{"compound": "ZrTiAgIn", "space_group": "P4mm, No. 99", "system": "on the lattice of ZrTiCuIn", "method": "PBEsol", "remark": "doubtful", "mean Fermi velocity ⟨v_F⟩ [10⁵ m/s]": 3.259}
{"compound": "Ni2PdIn", "space_group": "P4/mmm, No. 123", "system": "on the lattice of Ni2AuIn", "method": "SCAN", "remark": "doubtful", "mean Fermi velocity ⟨v_F⟩ [10⁵ m/s]": 3.057}
{"compound": "MoNi2Al", "space_group": "P4/mmm", "method": "r2SCAN", "remark": "doubtful", "mean Fermi velocity ⟨v_F⟩ [10⁵ m/s]": 3.485}
{"compound": "ordered In0.25Al0.75", "space_group": "Cmmm, No. 65", "method": "PBEsol+D3(BJ)", "remark": "doubtful", "mean Fermi velocity ⟨v_F⟩ [10⁵ m/s]": 11.93}
{"compound": "CaLuGaSi", "space_group": "Amm2", "method": "HSE06", "remark": "doubtful", "mean Fermi velocity ⟨v_F⟩ [10⁵ m/s]": 3.468}
{"compound": "Rh", "space_group": "P63/mmc, No. 194", "system": "-2% biaxial strain in the (0001) plane", "method": "optB88-vdW", "remark": "doubtful", "mean Fermi velocity ⟨v_F⟩ [10⁵ m/s]": 4.489}
{"compound": "BaSrLi", "space_group": "I4mm, No. 107", "method": "r2SCAN", "remark": "doubtful", "mean Fermi velocity ⟨v_F⟩ [10⁵ m/s]": 2.851}
{"compound": "NiAg2In", "space_group": "I4/mmm, No. 139", "system": "on the lattice of AuAg2In", "method": "r2SCAN+rVV10", "remark": "doubtful", "mean Fermi velocity ⟨v_F⟩ [10⁵ m/s]": 7.819}
{"compound": "ordered Ba0.75Sr0.25", "space_group": "P-6m2, No. 187", "method": "r2SCAN", "remark": "doubtful", "mean Fermi velocity ⟨v_F⟩ [10⁵ m/s]": 2.071}
{"compound": "Nb2CN", "space_group": "P3m1, No. 156", "method": "HSE06", "remark": "doubtful", "mean Fermi velocity ⟨v_F⟩ [10⁵ m/s]": 4.412}
{"compound": "AgIn2", "space_group": "P4/mmm, No. 123", "method": "PBEsol", "remark": "doubtful", "mean Fermi velocity ⟨v_F⟩ [10⁵ m/s]": 11.08}
{"compound": "PdAg", "space_group": "Pm-3m, No. 221", "method": "HSE06", "mean Fermi velocity ⟨v_F⟩ [10⁵ m/s]": 12.87}
{"compound": "PtAg3", "space_group": "Pm-3m, No. 221", "system": "+2% biaxial strain in the (111) plane", "method": "LDA (VWN)", "remark": "doubtful", "mean Fermi velocity ⟨v_F⟩ [10⁵ m/s]": 8.800}
{"compound": "TaSi", "space_group": "Cmcm", "method": "LDA", "remark": "doubtful", "mean Fermi velocity ⟨v_F⟩ [10⁵ m/s]": 5.465}
{"compound": "AgGa2Ge", "space_group": "P4/mmm, No. 123", "system": "on the lattice of MgGa2Ge", "method": "rVV10", "remark": "doubtful", "mean Fermi velocity ⟨v_F⟩ [10⁵ m/s]": 11.03}
{"compound": "ZrTiCuIn", "space_group": "P4mm, No. 99", "method": "PBEsol", "remark": "doubtful", "mean Fermi velocity ⟨v_F⟩ [10⁵ m/s]": 2.544}